At the GGA-PBE level, ordered Mg$_{0.25}$Zn$_{0.75}$O (space group P3m1) (+0.5% (0001) biaxial strain) shows an ε$_⊥$ (normal to the (0001) plane) of -0.486 %.
At the GGA-PBE level, Ti$_2$Cr$_2$AlN$_3$ (space group P6$_3$mc) (-4.5% (0001) biaxial strain) shows an ε$_⊥$ (normal to the (0001) plane) of 2.972 %.
According to GGA-PBEsol, CoNi$_3$ (space group R-3m) (-1.5% (0001) biaxial strain) has an ε$_⊥$ (normal to the (0001) plane) of 0.824 %.
At the PBE+D3(BJ) level, ordered MoS$_{0.25}$Se$_{1.75}$ (space group P3m1) (-2.4% (0001) biaxial strain) shows an ε$_⊥$ (normal to the (0001) plane) of 0.992 %.
According to PBE+D3(BJ), WMoS$_2$Te$_2$ (space group P3m1) (-3% (0001) biaxial strain) has an ε$_⊥$ (normal to the (0001) plane) of 1.149 %.
At the r2SCAN+D3(BJ) level, nevskite (bismuth monoselenide) (-1% (0001) biaxial strain) shows an ε$_⊥$ (normal to the (0001) plane) of 1.329 %.
At the PBE+D3(BJ) level, LiZr4N4Cl4 (space group R-3m) (+1.5% biaxial strain in the (0001) plane) shows an ε$_⊥$ (normal to the (0001) plane) of -1.054 %.
At the PBE+D3(BJ) level, Ga$_4$TeSe$_2$S (space group R3m) (+4.5% (0001) biaxial strain) shows an ε$_⊥$ (normal to the (0001) plane) of -3.171 %.
At the GGA-PBEsol level, PbSi$_7$C$_8$ (space group R3m) (+1% (0001) biaxial strain) shows an ε$_⊥$ (normal to the (0001) plane) of -0.240 %.
At the PBE+D3(BJ) level, FeTaS$_4$ (space group P-6m2) (+1.5% (0001) biaxial strain) shows an ε$_⊥$ (normal to the (0001) plane) of -0.681 %.
At the r²SCAN level, Ba$_3$SrNb$_2$O$_9$ (space group P6$_3$/mmc) (-2.25% (0001) biaxial strain) shows an ε$_⊥$ (normal to the (0001) plane) of 1.982 %.
According to GGA-PBEsol, TiSiC$_2$ (space group P6$_3$mc) (-1% (0001) biaxial strain) has an ε$_⊥$ (normal to the (0001) plane) of 1.019 %.
According to GGA-PBEsol, ordered Ge$_{1.5}$Si$_{1.5}$N$_4$ (space group P-6) (-1.5% (0001) biaxial strain) has an ε$_⊥$ (normal to the (0001) plane) of 0.690 %.
According to GGA-PBE, Bi$_2$RuFeO$_6$ (space group R3) (+1.6% (0001) biaxial strain) has an ε$_⊥$ (normal to the (0001) plane) of -2.387 %.
According to GGA-PBE, GaAlAsSb (space group R3m) (+1.6% biaxial strain in the (0001) plane) has an ε$_⊥$ (normal to the (0001) plane) of -0.752 %.
According to GGA-PBEsol, InGa2P3 (space group P3m1) (+1% biaxial strain in the (0001) plane) has an ε$_⊥$ (normal to the (0001) plane) of -0.498 %.
According to GGA-PBE, Mg$_2$AuCu$_3$ (space group R-3m) (-0.75% (0001) biaxial strain) has an ε$_⊥$ (normal to the (0001) plane) of 0.538 %.
According to GGA-PBEsol, ordered Ta$_{0.5}$Nb$_{0.5}$C (space group R-3m) (+3.6% (0001) biaxial strain) has an ε$_⊥$ (normal to the (0001) plane) of -2.629 %.
At the GGA-PBE level, NiZnInSb (space group P3m1) (+1.5% (0001) biaxial strain) shows an ε$_⊥$ (normal to the (0001) plane) of -0.854 %.
According to GGA-PBEsol, Zn2Ga3AlO8 (space group R-3m) (+1.5% biaxial strain in the (0001) plane) has an ε$_⊥$ (normal to the (0001) plane) of -0.972 %.
At the rev-vdW-DF2 level, Hf$_2$Zr$_3$S$_7$Se$_3$ (space group P3m1) (-3% (0001) biaxial strain) shows an ε$_⊥$ (normal to the (0001) plane) of 1.260 %.
At the GGA-PBEsol level, CdMgTe2 (space group P3m1) (-1.6% biaxial strain in the (0001) plane) shows an ε$_⊥$ (normal to the (0001) plane) of 1.364 %.
According to rev-vdW-DF2, PbTiCSe (space group R3m) (+1.5% (0001) biaxial strain) has an ε$_⊥$ (normal to the (0001) plane) of -1.078 %.
According to GGA-PBE, ordered Ge$_{0.5}$Si$_{0.5}$O$_2$ (space group P6$_3$) (-1% (0001) biaxial strain) has an ε$_⊥$ (normal to the (0001) plane) of 0.309 %.
According to PBE+D3(BJ), ordered SnS$_{0.5}$Se$_{1.5}$ (space group P3m1) (-0.75% (0001) biaxial strain) has an ε$_⊥$ (normal to the (0001) plane) of 0.780 %.
According to GGA-PBEsol, ZrMoN2 (space group R-3m) (-0.75% biaxial strain in the (0001) plane) has an ε$_⊥$ (normal to the (0001) plane) of 0.861 %.
According to GGA-PBEsol, NaInS$_2$ (space group R-3m) (+3% (0001) biaxial strain) has an ε$_⊥$ (normal to the (0001) plane) of -2.106 %.
At the GGA-PBEsol level, HfW$_3$C$_2$ (space group P6$_3$/mmc) (-2% (0001) biaxial strain) shows an ε$_⊥$ (normal to the (0001) plane) of 1.902 %.
According to r²SCAN, CdZnSSe (space group P3m1) (+1.5% biaxial strain in the (0001) plane) has an ε$_⊥$ (normal to the (0001) plane) of -1.106 %.
At the LDA level, CdHgSSe (space group P3m1) (+2% (0001) biaxial strain) shows an ε$_⊥$ (normal to the (0001) plane) of -1.899 %.
According to GGA-PBEsol, InGa$_3$Al$_2$N$_6$ (space group P3m1) (-0.75% (0001) biaxial strain) has an ε$_⊥$ (normal to the (0001) plane) of 0.402 %.
At the GGA-PBEsol level, ScBi$_2$FeO$_6$ (space group R3) (-1% (0001) biaxial strain) shows an ε$_⊥$ (normal to the (0001) plane) of 0.933 %.